Relaxed structures from a DFT study of an O vacancy near the interface of amorphous HfO2 on amorphous In2O3

They can include metastable forms and reference structures, such as a clean host or a free molecule. Learned potentials proposed many of the starting structures, and made any amorphous part.

A periodic cell (Hf40In52O157, charge +1, net moment 1 μB), relaxed in HSE06:
249
Lattice="11 0 0 0 11 0 0 0 26.2338" pbc="T T T"
O 10.842 9.512 0
Hf 7.675 8.161 0.208
Hf 5.583 5.506 0.302
O 9.48 7.188 0.276
O 5.765 9.491 0.258
O 10.945 4.574 0.379
In 1.779 5.675 0.509
O 3.876 6.461 0.459
O 1.003 0.852 0.572
In 9.783 0.238 0.667
O 7.677 0.899 0.759
O 2.651 3.686 0.971
O 2.728 9.704 1.105
In 4.229 8.3 1.339
In 5.665 0.369 1.395
In 0.696 2.917 1.407
O 3.723 1.305 1.594
O 6.471 7.151 1.57
O 8.62 9.386 1.647
O 9.85 1.992 1.928
In 10.718 8.314 1.866
In 7.878 2.877 2.031
O 1.49 7.183 2.028
O 5.54 4.635 2.085
In 2.065 0.165 2.454
O 6.056 2.042 2.637
In 4.172 3.095 2.667
O 0.905 4.692 2.884
O 0.196 10.121 3.032
O 8.159 4.707 3.146
O 5.59 10.223 3.227
O 1.271 1.939 3.291
O 4.264 7.514 3.341
In 7.473 9.305 3.324
In 6.309 6.06 3.423
In 10.098 5.36 3.575
In 2.348 6.436 3.726
O 10.012 7.444 3.692
In 10.219 1.512 3.986
O 8.194 2.042 4.079
O 3.455 4.534 4.106
O 7.139 7.652 4.405
O 2.628 10.579 4.506
In 6.276 0.991 4.579
O 4.29 2.042 4.634
In 1.576 3.582 4.601
In 4.195 9.077 4.808
O 10.393 3.473 4.903
O 7.852 10.509 4.945
In 0.738 9.579 5.002
O 2.213 8.048 5.19
In 8.07 3.77 5.264
O 6.28 5.109 5.368
O 1.29 5.593 5.492
In 8.881 7.548 5.568
O 10.664 0.464 5.7
O 9.174 5.533 5.675
In 4.73 3.735 5.8
In 3.173 0.886 6.127
O 5.045 10.709 6.13
O 6.642 2.477 6.201
O 1.795 2.551 6.402
O 10.299 8.876 6.438
O 4.554 7.944 6.625
In 8.944 10.546 6.668
In 10.793 4.799 6.781
In 2.583 6.749 6.885
O 7.523 7.875 7.133
O 4.09 5.222 7.175
In 5.921 6.357 7.175
In 0.305 1.574 7.546
O 4.189 2.352 7.46
O 1.834 10.903 7.633
O 9.85 3.147 7.726
In 6.014 1.416 7.881
In 5.635 9.366 7.859
O 1.495 5.02 8.082
O 7.356 10.743 8.089
O 10.053 0.083 8.415
O 9.818 6.072 8.422
O 1.55 7.731 8.401
In 2.951 3.652 8.508
O 7.162 5.18 8.606
In 0.381 9.404 8.551
In 8.13 7.265 9.045
O 4.66 10.937 8.974
O 5.919 7.69 9.115
O 1.541 2.146 9.341
In 9.027 4.236 9.286
In 0.624 6.212 9.507
In 2.676 0.324 9.6
O 6.508 2.234 9.705
O 9.596 8.759 9.695
In 8.542 10.648 10.026
O 4.091 4.324 10.06
In 6.105 4.271 10.191
O 10.741 4.528 10.466
O 1.378 9.928 10.462
O 6.593 9.926 10.847
In 5.519 0.744 10.861
O 9.717 1.238 11.044
In 0.497 2.66 11.09
O 8.02 4.114 11.166
O 7.931 7.106 11.162
In 5.751 7.874 11.213
O 3.571 1.119 11.333
O 3.643 7.336 11.298
O 0.587 7.032 11.405
O 5.846 5.72 11.809
In 9.689 8.047 11.773
O 1.998 4.147 11.945
In 3.741 5.324 11.912
In 2.053 8.526 11.851
O 8.826 9.904 12.205
In 8.401 2.419 12.323
O 6.754 1.152 12.448
In 0.253 5.255 12.643
In 10.472 0.001 12.769
O 1.09 1.338 12.841
O 10.408 3.385 12.825
In 7.704 5.589 12.821
In 3.041 2.291 13.013
O 4.61 3.593 13.063
O 0.135 9.026 13.232
In 7.048 10.27 13.232
O 9.53 6.54 13.333
O 5.852 8.579 13.255
O 3.072 9.004 13.58
O 7.321 3.55 13.898
O 9.317 1.338 13.971
O 4.077 6.018 14.138
O 0.94 6.288 14.373
O 3.716 0.964 14.524
O 1.793 3.618 14.533
Hf 0.206 2.428 14.596
Hf 5.438 4.264 14.686
Hf 4.518 8.03 14.767
In 2.188 10.404 14.768
O 6.775 5.828 14.926
Hf 10.59 7.774 14.936
O 6.971 0.319 15.148
O 9.689 3.607 15.25
O 8.723 8.687 15.31
O 0.657 0.573 15.396
Hf 2.477 5.462 15.416
Hf 8.065 2.328 15.485
O 1.091 8.748 15.774
O 6.059 8.257 15.974
Hf 4.903 0.571 16.126
O 3.87 4.103 16.062
O 3.805 9.752 16.066
O 6.092 2.764 16.186
O 9.676 6.376 16.346
Hf 7.585 7.122 16.334
O 3.281 7.152 16.293
O 9.151 1.049 16.599
Hf 8.187 10.26 16.686
O 0.537 2.718 16.775
Hf 10.224 4.481 16.958
O 1.47 5.054 17.183
O 8.307 3.592 17.333
Hf 2.329 8.556 17.411
O 10.146 9.87 17.377
O 6.161 10.619 17.389
Hf 0.104 0.717 17.476
O 3.669 1.317 17.499
Hf 2.612 3.157 17.655
O 6.866 5.895 17.945
O 8.007 8.479 17.913
O 1.667 10.439 17.91
Hf 6.454 3.978 18.012
O 0.722 7.536 18.188
O 4.473 3.592 18.515
O 8.192 10.769 18.812
O 1.56 1.725 18.896
O 10.579 4.475 18.916
Hf 10.034 8.547 18.912
O 10.15 1.536 19.144
O 3.294 9.079 19.207
Hf 6.48 9.798 19.169
Hf 2.934 0.196 19.402
Hf 1.141 5.868 19.414
O 2.155 3.959 19.543
O 3.079 6.354 19.476
O 5.839 7.969 19.547
O 9.035 7.054 19.846
O 4.969 10.944 19.87
O 6.347 4.364 20.016
Hf 0.241 2.953 20.148
Hf 7.098 6.416 20.106
O 10.352 9.898 20.32
Hf 8.896 0.667 20.468
Hf 4.13 3.714 20.502
Hf 4.001 7.645 20.53
O 0.406 7.502 20.626
O 7.194 1.86 20.676
O 3.62 1.798 20.798
O 7.112 10.303 21.109
O 0.307 4.963 21.204
O 1.892 10.777 21.169
O 9.571 2.541 21.38
O 8.365 5.206 21.363
O 5.45 6.465 21.418
Hf 5.624 0.85 21.587
Hf 0.796 9.147 21.774
Hf 7.457 3.544 21.889
O 3.164 4.723 21.932
Hf 9.84 6.559 21.86
O 1.082 2.506 21.994
O 7.747 7.649 21.954
O 2.722 8.092 22.015
O 5.356 2.936 22.134
O 9.278 0.154 22.42
O 9.964 8.536 22.665
O 4.221 10.968 22.716
Hf 2.455 1.116 22.815
Hf 8.002 9.578 22.887
Hf 1.299 4.47 23.013
O 0.634 6.502 23.185
Hf 10.199 1.798 23.317
O 6.443 4.795 23.279
Hf 6.443 6.819 23.32
O 6.735 0.366 23.543
O 8.21 2.803 23.571
Hf 4.406 4.44 23.6
O 6.103 8.861 23.6
O 0.798 0.606 23.795
O 2.972 2.856 23.806
O 1.116 9.061 23.828
O 9.206 6.284 23.91
O 4.506 6.492 23.855
O 10.746 3.672 23.997
Hf 2.573 7.345 24
O 2.486 5.261 24.48
Hf 4.987 10.325 24.537
Hf 10.432 7.887 24.7
O 8.53 9.027 24.796
O 3.11 0.474 24.858
O 3.469 8.953 24.908
O 9.342 1.144 25.064
Hf 7.406 1.778 25.131
In 9.371 4.723 25.298
O 6.838 6.616 25.354
O 4.932 3.914 25.49
O 5.448 1.148 25.599
O 1.232 7.359 25.594
Hf 1.734 10.15 25.555
In 3.524 2.276 25.872
O 7.795 3.635 26.209

A periodic cell (Hf80In104O315, charge +2), relaxed in HSE06:
499
Lattice="11 11 0 -11 11 0 0 0 26.2338" pbc="T T T"
O -0.125 9.512 0.044
O -0.13 20.521 0.046
Hf 5.503 5.551 0.321
O -1.497 7.197 0.322
Hf -3.294 8.15 0.257
Hf 7.697 8.168 0.265
O -5.212 9.48 0.306
O 5.778 9.499 0.289
O -1.496 18.208 0.333
O -0.035 4.536 0.416
Hf -5.428 5.517 0.36
O -0.012 15.579 0.429
O 3.809 6.499 0.543
O 3.875 17.473 0.538
In 1.743 5.692 0.639
In -1.182 11.244 0.64
In 9.815 11.247 0.633
O -9.947 11.847 0.582
O 1.05 11.869 0.57
In 1.785 16.712 0.611
O 7.725 11.872 0.739
O -3.277 11.87 0.754
O 2.699 3.692 0.988
O 2.709 14.698 1
O -8.236 9.709 1.136
O 2.743 9.718 1.111
In 0.76 2.891 1.413
In -6.74 8.313 1.407
In 4.25 8.335 1.412
In -5.28 11.368 1.409
In 5.715 11.37 1.405
In 0.76 13.917 1.42
O -4.488 7.145 1.648
O -7.226 12.303 1.608
O 3.772 12.304 1.611
O 6.453 7.201 1.65
O -2.365 9.363 1.712
O 8.637 9.361 1.722
O -1.091 1.964 1.907
In -0.303 8.35 1.928
O -1.09 12.973 1.9
In -0.288 19.339 1.932
In 7.948 13.845 2.039
In -3.052 13.857 2.034
O 1.458 7.245 2.109
O 5.565 15.631 2.131
O -5.455 15.651 2.087
O 1.499 18.257 2.102
In -8.877 11.167 2.477
In 2.11 11.171 2.456
O 6.109 13.045 2.632
O -4.894 13.059 2.628
In -6.803 14.096 2.689
In 4.191 14.092 2.702
O 1 4.746 2.887
O 1.02 15.769 2.905
O -2.718 15.712 3.011
O -2.743 4.662 3.117
O 0.207 10.178 3.094
O 0.222 21.167 3.1
O 5.64 10.216 3.24
O 1.355 1.953 3.297
O -5.355 10.228 3.257
O 1.361 12.963 3.289
In -4.465 5.938 3.45
O -6.782 7.574 3.386
O 4.184 7.59 3.384
In -3.523 9.22 3.38
In 7.46 9.199 3.376
In -4.439 16.914 3.411
In -0.834 5.34 3.616
In -0.835 16.327 3.618
O -0.992 7.432 3.745
In 2.355 6.463 3.794
In 2.355 17.455 3.8
O -0.952 18.43 3.757
In -0.7 1.425 3.934
In -0.707 12.434 3.919
O -2.743 12.995 4.078
O 8.266 12.951 4.07
O 3.481 4.516 4.161
O 3.486 15.527 4.181
O 7.187 7.546 4.477
O -3.828 7.582 4.493
O -8.324 10.554 4.521
O 2.677 10.56 4.496
In -4.659 11.977 4.545
In 6.341 11.954 4.541
O -6.652 13.008 4.637
O 4.352 13.025 4.632
In 1.578 3.606 4.65
O -0.566 14.421 4.739
In 1.572 14.614 4.656
O -0.567 3.418 4.782
In -6.78 9.055 4.874
In 4.213 9.063 4.872
O 7.875 10.419 4.983
O -3.126 10.453 4.979
In 0.803 9.595 5.055
In 0.799 20.571 5.056
O 2.235 8.044 5.313
O 2.24 19.034 5.312
In -2.732 3.6 5.396
O -4.609 5.025 5.399
O -4.589 15.99 5.37
O 1.261 5.581 5.546
In -2.693 14.568 5.489
O 1.269 16.58 5.58
In -2.034 18.492 5.635
O -0.293 0.44 5.698
O -1.785 5.473 5.669
In -2.046 7.497 5.651
O -0.298 11.449 5.68
O -1.763 16.467 5.691
In -6.204 14.713 5.788
In 4.791 14.728 5.799
O 5.112 10.71 6.137
In -7.801 11.872 6.124
In 3.218 11.883 6.091
O -5.915 10.693 6.184
O -4.305 13.382 6.199
O 6.699 13.409 6.163
O 1.819 2.524 6.416
O 1.832 13.531 6.412
O -0.644 8.871 6.459
O -0.637 19.86 6.474
O 4.657 7.921 6.638
O -6.373 7.912 6.651
In -2.005 10.528 6.67
In 9.007 10.517 6.668
In -0.26 4.883 6.97
In 2.605 6.694 6.971
In -0.231 15.913 7.025
In 2.613 17.709 7.001
In -4.979 6.328 7.125
In 6.027 6.312 7.079
O 4.167 5.208 7.179
O -3.417 7.833 7.195
O 7.587 7.847 7.174
O 4.189 16.197 7.239
O -1.326 3.054 7.449
O -6.784 13.338 7.433
O 4.234 13.33 7.436
O -1.342 14.049 7.359
In 0.331 1.538 7.52
O 1.908 10.847 7.534
In 0.359 12.521 7.496
O -9.115 10.867 7.605
In -5.015 12.3 7.797
In 6.025 12.318 7.762
In -5.289 9.307 7.889
In 5.777 9.278 7.866
O 1.538 4.957 8.103
O -3.596 10.713 8.089
O 7.427 10.729 8.082
O 1.599 15.997 8.126
O -0.953 6.393 8.289
O -0.914 17.415 8.338
O -0.848 11.041 8.378
O 10.142 11.038 8.408
In 2.946 3.565 8.498
O 1.66 7.631 8.539
In 2.992 14.582 8.516
O -3.719 16.123 8.507
O -3.733 5.134 8.586
In 0.373 9.23 8.557
O 1.678 18.658 8.59
In 0.357 20.221 8.6
O 4.761 10.896 8.915
O -6.315 10.927 8.985
In -2.745 7.116 9.086
O -5.045 7.655 9.143
In -2.739 18.109 9.06
O 5.994 7.628 9.157
In -2.249 14.373 9.242
O 1.51 2.115 9.34
In -2.299 3.438 9.304
O 1.59 13.073 9.303
In 2.72 11.238 9.499
O -4.399 13.33 9.512
O 6.667 13.346 9.494
In 0.659 6.015 9.648
In -8.359 11.275 9.588
O -1.435 8.827 9.716
In 0.703 17.009 9.71
O -1.457 19.82 9.744
O -0.466 15.207 9.841
O -0.586 4.324 10.023
In -2.399 10.715 10.01
In 8.637 10.734 10.008
O 4.094 4.196 10.069
In -4.924 15.424 10.062
In 6.044 15.441 10.135
O 4.073 15.076 10.191
O 1.449 9.87 10.355
O -9.657 9.918 10.468
O -1.692 12.663 10.524
O -1.682 1.708 10.639
In 5.667 11.784 10.696
In -5.448 11.866 10.779
O -4.378 10.041 10.872
O 6.702 9.969 10.867
In 0.36 2.823 11.038
In 0.495 13.812 10.999
O -3.103 15.109 11.099
O -3.071 7.256 11.193
In 5.746 7.888 11.22
In -5.329 7.95 11.183
O 3.71 11.955 11.216
O -3.055 18.148 11.174
O -3.174 4.201 11.258
O 3.644 7.324 11.315
O -7.416 12.079 11.3
O 3.569 18.378 11.314
O 1.708 4.643 11.448
O 0.479 7.095 11.394
O 1.688 15.746 11.442
O 0.4 18.108 11.448
O -5.26 5.836 11.717
In -1.298 8.229 11.792
In 2.029 8.522 11.808
O -5.178 16.746 11.792
In -1.383 19.186 11.833
In 3.69 5.3 11.855
In 3.667 16.351 11.927
In 1.967 19.52 11.874
O -2.096 10.178 12.212
O 8.933 10.192 12.213
In -2.644 13.448 12.267
O 6.624 12.26 12.443
In 8.289 13.548 12.391
O -4.368 12.308 12.473
In -3.218 16.548 12.612
O 0.955 1.538 12.657
In -3.312 5.781 12.712
O 1.23 12.728 12.692
O -0.724 14.555 12.658
O -0.74 3.624 12.845
In 0.273 5.406 12.81
In 3.288 13.026 12.893
In 0.244 16.399 12.875
In -7.995 13.131 13.009
O -6.621 14.62 13.007
In -4.027 10.349 13.126
O 5.867 8.625 13.234
O -5.249 8.687 13.186
In 7.018 10.346 13.157
In 10.537 11.014 13.209
O 4.386 14.693 13.165
O 0.185 8.962 13.258
O 0.041 19.992 13.314
O -1.446 6.693 13.36
O -1.569 17.584 13.419
O 3.081 8.983 13.528
O -8.011 9.051 13.599
In -0.885 10.642 13.849
O -1.73 12.527 13.928
O -3.739 14.814 13.925
O 9.277 12.552 13.962
O 7.207 14.511 14.099
O 1.652 3.838 14.194
O 4.049 17.07 14.197
O 4.209 5.979 14.255
O 1.47 15.072 14.281
Hf 0.219 13.559 14.384
O 0.949 6.363 14.537
O 3.714 11.869 14.537
O 0.957 17.534 14.473
Hf 0.135 2.621 14.623
O -4.177 5.999 14.577
O -7.31 11.987 14.595
Hf -6.52 8.098 14.731
Hf -5.681 15.164 14.718
Hf 4.502 8.031 14.777
In 2.212 10.34 14.769
Hf 5.427 15.357 14.796
In -8.768 10.437 14.914
O 0.504 0.526 15.046
Hf -0.474 7.744 15.007
O -2.02 9.22 14.976
Hf -0.45 18.871 15.041
O -4.049 11.297 15.1
O 7.025 11.312 15.132
O 0.564 11.56 15.126
O -1.3 14.662 15.216
O 8.705 8.73 15.385
Hf 2.486 5.434 15.489
Hf 7.95 13.248 15.543
Hf -2.938 13.403 15.505
Hf 2.441 16.527 15.459
O -1.3 3.65 15.63
O 1.059 8.813 15.761
O 1.06 19.861 15.833
O 3.69 3.82 15.901
O 6.102 8.07 15.892
O -4.901 8.341 15.867
O 3.541 14.91 15.978
O 3.814 9.707 16.073
O -7.127 9.765 16.076
O -4.952 13.628 16.112
O -4.656 16.334 16.108
Hf -6.004 11.627 16.17
Hf 4.915 11.63 16.182
O 5.883 13.596 16.179
O -1.675 6.493 16.251
O 3.237 7.179 16.269
O 3.261 18.215 16.32
Hf -3.799 6.866 16.438
O -1.377 17.363 16.384
O -1.884 12.037 16.541
O 9.239 12.009 16.53
O 0.995 2.428 16.563
Hf -2.842 10.208 16.627
O 0.628 13.649 16.615
Hf -3.404 18.07 16.587
O -5.277 5.375 16.676
Hf 8.229 10.26 16.713
Hf -0.754 15.497 16.941
O 1.38 16.079 17.214
Hf -1.608 4.71 17.292
O 1.783 5.045 17.306
O -0.841 9.886 17.304
O -2.705 14.569 17.285
O -3.011 3.252 17.425
Hf 2.291 8.583 17.388
O 6.164 10.568 17.358
Hf 2.297 19.576 17.431
O -0.819 20.88 17.443
Hf 0.132 0.765 17.488
O -4.765 10.673 17.454
Hf 0.052 11.75 17.462
O 3.612 12.26 17.532
O -7.186 12.277 17.644
Hf 2.543 14.125 17.637
Hf 2.65 3.11 17.663
O -3.013 8.413 17.703
O -9.252 10.526 17.79
Hf -4.55 15.218 17.835
O 1.634 10.482 17.853
O 8.013 8.518 17.966
Hf 6.225 15.029 18.004
O 0.664 7.517 18.113
O -3.337 5.638 18.233
O 0.703 18.548 18.208
O -3.762 17.003 18.304
O -6.464 14.727 18.427
O 4.364 14.488 18.542
O -0.348 4.458 18.747
O 8.187 10.817 18.821
Hf -0.984 8.636 18.909
O -2.663 10.507 18.873
O 1.485 12.718 18.91
O -0.459 15.454 18.913
O 1.561 1.701 18.956
Hf -0.932 19.583 19.006
O -0.856 1.588 19.089
O -0.915 12.546 19.088
O -7.78 9.077 19.212
O 3.225 9.105 19.207
Hf -4.468 9.69 19.162
Hf 6.485 9.816 19.186
Hf 1.231 5.847 19.325
O -5.158 7.831 19.35
Hf -8.002 11.199 19.382
Hf 2.905 11.198 19.401
Hf 1.125 16.865 19.439
O 3.131 6.374 19.515
O 3.07 17.328 19.539
O 2.209 3.927 19.585
O 5.843 7.996 19.577
O 2.099 14.962 19.562
O -2 7.258 19.949
O -6.007 10.743 19.941
O 4.958 10.949 19.871
O -1.958 18.186 20.003
Hf 0.297 2.96 20.138
O -4.722 15.439 20.087
O 6.106 15.511 20.063
Hf -3.865 6.429 20.24
Hf 0.21 13.955 20.154
O -0.529 9.946 20.323
Hf -3.887 17.441 20.3
Hf -6.78 14.724 20.45
O -0.591 20.975 20.358
Hf -7.008 7.68 20.522
Hf -2.082 11.614 20.478
Hf 8.913 11.702 20.471
Hf 4.068 14.718 20.525
O 0.449 7.501 20.589
Hf 4.012 7.703 20.555
O -7.232 12.766 20.706
O -3.783 12.804 20.654
O 7.197 12.898 20.696
O 0.438 18.544 20.653
O 3.597 12.783 20.829
O 0.331 4.951 21.12
O -3.835 10.225 21.112
O 7.124 10.313 21.127
O -9.047 10.786 21.192
O 1.92 10.769 21.204
O 0.302 15.978 21.219
O -2.563 5.154 21.293
O -1.364 2.522 21.364
O -1.418 13.502 21.37
O -2.565 16.189 21.399
O -5.541 6.693 21.504
O 5.424 6.619 21.555
Hf -5.345 11.808 21.576
Hf 5.621 11.857 21.596
Hf 0.841 9.115 21.785
Hf 0.841 20.18 21.818
O 3.254 4.704 21.919
Hf -1.102 6.56 21.851
Hf -3.543 14.527 21.855
Hf 7.429 14.562 21.905
Hf -1.13 17.583 21.916
O 1.151 2.507 21.969
O 1.082 13.515 22.008
O 3.171 15.759 21.969
O 2.744 19.104 22.042
O -3.212 7.58 22.06
O 2.757 8.105 22.071
O -3.225 18.644 22.085
O -5.6 13.89 22.163
O 5.339 13.923 22.168
O -1.697 11.135 22.425
O 9.268 11.18 22.43
O -1.001 8.526 22.668
O -6.749 10.975 22.748
O 4.244 10.965 22.735
O -1.005 19.572 22.713
Hf -8.51 12.11 22.824
Hf 2.473 12.118 22.818
Hf -2.965 9.571 22.92
Hf 8.018 9.601 22.93
Hf 1.36 4.479 22.963
Hf 1.306 15.475 23.04
O 0.702 6.494 23.118
O -4.57 4.842 23.217
O -4.53 15.822 23.236
O 0.666 17.51 23.206
Hf -0.759 1.806 23.297
Hf -0.78 12.8 23.308
Hf 6.447 6.841 23.433
Hf -4.586 6.864 23.405
O -4.231 11.342 23.543
O -2.784 13.775 23.537
O -2.771 2.843 23.56
O 6.753 11.385 23.556
Hf -6.553 15.419 23.597
Hf 4.402 15.44 23.633
O -4.868 8.88 23.655
O 6.127 8.884 23.67
O -10.179 11.598 23.767
O 0.821 11.601 23.807
O -7.968 13.835 23.812
O 2.979 13.863 23.827
O -1.702 6.258 23.939
O 1.12 9.035 23.875
O 4.503 17.483 23.947
O 1.146 20.059 23.875
O -0.191 3.673 23.968
O 4.55 6.464 24.034
Hf 2.59 7.319 24.047
O -0.248 14.67 24.02
O -1.748 17.303 23.982
Hf 2.579 18.338 24.033
O 2.515 5.233 24.441
O 2.488 16.253 24.511
Hf -5.995 10.337 24.561
Hf 4.997 10.337 24.567
Hf -0.553 7.877 24.728
Hf -0.551 18.907 24.75
O -2.44 9.008 24.83
O -7.502 8.952 24.937
O 3.476 8.964 24.929
O 8.547 9.049 24.852
O -7.874 11.474 24.887
O 3.137 11.493 24.871
O -1.632 12.122 25.041
O 9.38 12.172 25.045
Hf -3.558 12.774 25.12
Hf 7.436 12.786 25.126
In -1.57 4.676 25.291
In -1.587 15.729 25.346
O -4.145 6.599 25.418
O -4.125 17.591 25.449
O -6.023 14.92 25.51
O 4.978 14.927 25.512
O 1.218 7.277 25.605
Hf -9.22 10.138 25.595
Hf 1.756 10.171 25.554
O -5.516 12.145 25.609
O 5.48 12.164 25.618
O 1.25 18.36 25.637
In -7.43 13.283 25.883
In 3.56 13.283 25.894
O -3.145 3.604 26.215
O -3.117 14.573 26.199
